Computed values

We ran r2SCAN on interstitial C next to interstitial H in C in Fd-3m (charge 0, Cs symmetry, local vibrational mode: the 4th highest of 7, a bend or wag of H across its bond to C) and found that its harmonic wavenumber is 1749 cm-1.

We ran HSE06 on r2SCAN geometries on an In atom (bonded to 5 O; 3.45 Å from the defect) at interstitial H (charge -1; as H on metal; nearest metals In at 1.8 Å, In at 2.0 Å, In at 2.1 Å, Ga at 3.2 Å and In at 3.5 Å) in amorphous In-Ga oxide (In:Ga = 2:1) (remark: such values missed their lab check, which had only other elements; a learned potential made the glass; usually not the lowest form at this charge) and found that its quadrupole coupling C_Q of ¹¹⁵In is -367 MHz.

When the band of the antisymmetric C-H stretch of CH3 bonded to N (the higher in wavenumber of 2 such; 6 modes per cell) at the reacting site after the step Ge-O-H* + Hf(NMe2)4 → Ge-O-Hf(NMe2)3* + HNMe2 (earlier: GeCl4 binds at O-H and loses Cl as HCl, then H2O replaces the grafted group's Cl with OH, releasing HCl (three times)) on OH-terminated α-cristobalite SiO2(101) with 4.9 single Si-OH groups per nm² (cell area 1.6 nm²) is calculated with rev-vdW-DF2 (remark: the product may have lower forms), the mean length of the stretching bonds is 1.103 Å.

We ran optB88-vdW//rev-vdW-DF2 on the dissociation of adsorbed N2O into adsorbed N2 and O on N(CH3)2-precovered Mo(110) (4.5 N(CH3)2 per nm²) (surface cell area 1.12 nm²) (remark: the same calculation in rev-vdW-DF2 missed its lab check on clean surfaces' barriers; the barrier may be far too high, as the path may not begin at the reactant's lowest pose; the barrier may be far too high, as the top wasn't joined to the reactant; any barrier to entering the layer is left out; no saddle, as the path falls straight to the products) and found that its energy of the proposed path's top relative to the gas-phase reactant is -1.97 eV.

When the etch step (*N)2(*NH)SiF + HF(g) + HF(g) → (*N)2SiF2 + *NH2 + HF(g) (HF breaking the Si-N back bond (to *NH), with a second HF as the proton's relay) on a-Si3N4 with 4.3 NH2/nm² and 4.3 NH/nm² (site: Si, initial bonds: F 1.61 Å, N 1.70 Å, N 1.78 Å, N 1.82 Å, bond broken: 1.70 Å, cell area: 1.16 nm²) is calculated with RPBE//r2SCAN+rVV10 (remark: r2SCAN+rVV10 missed its lab check on barriers; a higher saddle may lie on the way; a proton is already shared or passed in the adsorbed state; its edge-sharing tetrahedra may be unusually reactive; one patch of a glass that a learned potential made; one site of one small amorphous model; the path runs on past a lower adduct; the saddle covers only a later part of the step; the surface is metastable, as it has a lower form), the activation barrier (from the adsorbed state) is 2.52 eV and the overall barrier (largest rise from any state to a later one, desorption included) is 2.77 eV.

When the Al(CH3)2Cl* → Al(CH3)2* + Cl* step on a η2-CuAl(001) slab with Al/Cu termination, Miller indices referred to axes b < c < a is calculated with optB88-vdW//rev-vdW-DF2 (remark: this method puts whole depositions too far uphill), the reaction energy (each species adsorbed separately) is 0.15 eV.

When the reaction Ru(CH2CHCHCH2)(PhEt)* → Ru(CH2CHCHCH)(PhEt)* + H* on Ru(10-15) precovered with 11.8 H per nm² (1.69 nm² cell, PhEt: ethylbenzene) is calculated with optB88-vdW//rev-vdW-DF2 (remark: the same calculation in rev-vdW-DF2 missed its lab check on clean surfaces' barriers; the barrier may be too low, as DFT didn't follow the whole path), the energy of the transition state relative to the gas-phase reactant is -2.11 eV.

When a free-standing (112) slab of tetragonal (P42/nmc) HfO2 with 8 cation layers (Miller indices referred to a 3.6 × 3.6 × 5.2 Å cell, 1 H2O adsorbed per 36 Å² surface cell on each side) is calculated with r2SCAN+rVV10 (remark: not checked against measurements; it may have no barrier to the lower form; only metastable), the spacing between cation layers 1 and 2 (counted from the surface, mean of both faces) is 1.660 Å, the spacing between cation layers 2 and 3 (counted from the surface, mean of both faces) is 1.892 Å, the spacing between cation layers 3 and 4 (counted from the surface, mean of both faces) is 1.801 Å and the spacing between cation layers 4 and 5 (counted from the surface, mean of both faces) is 1.800 Å.

When Mn diffusing along the Σ11 (113)[1-10] STGB of fcc Ir is calculated with r2SCAN (remark: this method missed its lab check), the energy of the substitutional Mn above the most stable state of Mn there is 0.00 eV and the energy of the pair of substitutional Mn and a vacancy on Ir sites above the most stable state of Mn there is 1.26 eV.

We ran DD-RSH-CAM on Br on O's site in MgZnO2 in Pmc21 (an ordered alloy, on the 2a site with 2 Mg + 2 Zn neighbours at a mean 1.98 Å) and found that its distance from the Br atom to its nearest neighbour, Zn (charge +1) is 2.45 Å and its displacement of the Br atom from the lattice site (charge +1) is 0.13 Å.

We ran r2SCAN on r2SCAN+rVV10 geometries on an F atom (in F3W; bonded to W, and to W of the surface; one of 2 alike) of the adsorbed product of the step WF4* → WF3* + F* (earlier: WF6 dissociates at its bond to F, then the fragment gives F to the face) on bare W(110) surface (areal coverage of 0.88 per square nanometer) (remark: the product may have lower forms) and found that its Bader charge of F (ground state) is -0.69 e, its Bader charge of F (with the core hole, counting its charge) is -0.04 e and its adsorbate's gain of Bader electrons with the core hole (which overstates the charge transfer) is 0.72.

When the gas-phase ligand-exchange reaction TaHF4 + SiH4 → TaH2F3 + SiH3F is calculated with ωB97X-D3(BJ), the Ta-H distance (new bond in the first product) is 1.75 Å, the Ta-H Mayer bond order (new bond in the first product) is 0.97, the Hirshfeld charge on the Ta in the first product is 0.84 e, the Si-F distance (new bond in the second product) is 1.61 Å, the Si-F Mayer bond order (new bond in the second product) is 1.06 and the Hirshfeld charge on the Si in the second product is 0.43 e.

We ran harmonic transition-state theory on RPBE//rev-vdW-DF2 on SiCl4* → SiCl3* + Cl* on Si-terminated IrSi(011) (b < a < c) with 19.1 Ir nm⁻² preadsorbed (surface cell area 1.57 nm²) (remark: may be too fast, as any rise to the separated fragments isn't counted) and found that its log10 of the reaction probability per collision from the gas (300 °C) is -11.3.

When the aqueous cleavage of the Si-Si bond of SiF3-SiH2PH2 (a cluster model of phosphorus-doped silicon) by F⁻ (3 added explicit waters, c(etchant) = 1 mol/L, along the associative path) is calculated with DLPNO-CCSD(T)/CBS//B3LYP-D4 plus ωB97M-V/SMD solvation (remark: this method missed its lab check), the Gibbs energy barrier at 25 °C (largest rise from the reactants or any minimum reached first) is 73.1 kJ/mol and the log10 of the Eyring rate per bond in s⁻¹ (25 °C, 1 mol/L of etchant) is 0.0.

We ran r2SCAN-D4/SMD//B3LYP-D4 on Ge-H cleavage, GeH2(GeH3)-H cluster for Ge, HF2⁻ with NH4⁺, aqueous (with 3 extra waters treated explicitly, 1 mol L⁻¹ preassembled etchant, direct pathway involving no adduct) (remark: this method missed its lab check; ωB97M-V's barriers for Ge and SiGe are far above those from measured etch rates) and found that its Gibbs energy barrier at 25 °C (largest rise from the reactants or any minimum reached first) is 114.5 kJ/mol and its log10 of the Eyring rate per bond in s⁻¹ (25 °C, 1 mol/L of preassociated etchant) is -7.3.

When Na on Zn's site next to a vacancy of S in zinc-blende ZnS in F-43m (in its lowest form at each charge) is calculated with r2SCAN (remark: not checked against measurements), the lowest principal value of the elastic dipole (positive if it expands the crystal) (charge -1, Fermi level at the valence band top) is -9.9 eV, the middle principal value of the elastic dipole (positive if it expands the crystal) (charge -1, Fermi level at the valence band top) is -9.9 eV and the highest principal value of the elastic dipole (positive if it expands the crystal) (charge -1, Fermi level at the valence band top) is -3.0 eV.